Simulation summary

The (100) surface of Mo2Sb3 (C2/m) (film thickness 17.8 Å) was studied in LDA, where its density of states within about 0.2 eV of the Fermi level equals 0.501 states/eV per atom. Within r²SCAN, nickel monoboride (I41/amd) is found to have a density of states within about 0.2 eV of the Fermi level of 0.552 states/eV per atom. The (11-20) surface of Mg2Pd3Sn3 (P63/mcm) (film thickness 7.9 Å) was studied in GGA-PBEsol (remark: doubtful), where its density of states within about 0.2 eV of the Fermi level equals 0.490 states/eV per atom. Within r²SCAN, the (100) surface of Au6Ag2Zn3 (C2/m) (4.6 Å film) is found to have a density of states within about 0.2 eV of the Fermi level of 0.256 states/eV per atom. Within SG4, the (010) surface of Y3FeAg (P21/m) (film thickness 7.6 Å) is found to have a density of states within about 0.2 eV of the Fermi level of 1.153 states/eV per atom. Within HSE, the (100) surface of CaPt2GeSi (P4/nmm) (film thickness 12.7 Å) is found to have a density of states within about 0.2 eV of the Fermi level of 0.282 states/eV per atom. Within GGA-PBEsol, NbW4Mo (Amm2) is found to have a density of states within about 0.2 eV of the Fermi level of 0.430 states/eV per atom. The (100) surface of BaRhGe3 (I4mm) (11.3 Å film) was studied in r²SCAN+D3(BJ)-ATM, where its density of states within about 0.2 eV of the Fermi level equals 0.463 states/eV per atom. Within r²SCAN, the (100) surface of Ru3RhAl4 (I4/mmm) (10.5 Å film) (remark: doubtful) is found to have a density of states within about 0.2 eV of the Fermi level of 0.654 states/eV per atom. Pt7ZnSi2 (I4/mmm) was studied in LDA, where its density of states within about 0.2 eV of the Fermi level equals 0.412 states/eV per atom. The (100) surface of HfCuGe2 (P4/nmm) (9.4 Å film) was studied in HISS+SOC, where its density of states within about 0.2 eV of the Fermi level equals 0.351 states/eV per atom. Within r²SCAN+SOC, the (110) surface of Ir4Al (I4/m) (film thickness 8.5 Å) is found to have a density of states within about 0.2 eV of the Fermi level of 0.672 states/eV per atom. Within TM, the (101) surface of NbRh (P4/mmm) (film thickness 6.8 Å) is found to have a density of states within about 0.2 eV of the Fermi level of 1.181 states/eV per atom. Within GGA-PBEsol, the (10-10) surface of SrPdGa2 (R-3m) (film thickness 9.9 Å) is found to have a density of states within about 0.2 eV of the Fermi level of 0.577 states/eV per atom. Within HISS, the (11-20) surface of Hf3O (P6322) (film thickness 11.0 Å) is found to have a density of states within about 0.2 eV of the Fermi level of 0.483 states/eV per atom. Within GGA-PBEsol, the (100) surface of Y2ZrP3 (I4/mmm) (3.9 Å film) is found to have a density of states within about 0.2 eV of the Fermi level of 0.284 states/eV per atom. Within GGA-PBEsol, PtCu6 (I4/mmm) is found to have a density of states within about 0.2 eV of the Fermi level of 0.353 states/eV per atom. The (110) surface of YZr4Ru5 (P4/mmm) (film thickness 9.2 Å) was studied in HISS, where its density of states within about 0.2 eV of the Fermi level equals 0.598 states/eV per atom. The (001) surface of TiV3 (Cmcm) (8.4 Å film) was studied in GGA-PBEsol, where its density of states within about 0.2 eV of the Fermi level equals 1.576 states/eV per atom. Within GGA-PBEsol, the (10-10) surface of Mn2Fe3Al4 (P-3m1) (film thickness 14.1 Å) is found to have a density of states within about 0.2 eV of the Fermi level of 0.847 states/eV per atom, a spin polarisation near the Fermi level of -19.13 % and a largest spin moment on one atom of 3.333 μB. The (11-20) surface of BaLaAu4 (P6/mmm) (film thickness 4.8 Å) was studied in HSE (remark: doubtful), where its density of states within about 0.2 eV of the Fermi level equals 0.358 states/eV per atom. The (110) surface of TaVRuAl (F-43m) (film thickness 4.4 Å) was studied in GGA-PBEsol, where its density of states within about 0.2 eV of the Fermi level equals 1.099 states/eV per atom, its spin polarisation near the Fermi level equals 26.04 % and its largest spin moment on one atom equals 1.582 μB. Within LDA, InAlTe3 (R3m) is found to have a density of states within about 0.2 eV of the Fermi level of 0.338 states/eV per atom. Within GGA-PBEsol, a (100) film of La3GeN (about 10 Å thick (on the ordered crystal's own axes), with Lu for the outermost La) is found to have a density of states within about 0.2 eV of the Fermi level of 0.645 states/eV per atom.